When BaNb6AgO9 (Pmm2) (intermediate defect pair) is calculated with r2SCAN, the density of states within about 0.4 eV of the Fermi energy is 0.263 states/eV per atom and the defect–defect interaction energy (negative if attractive) is -0.196 eV.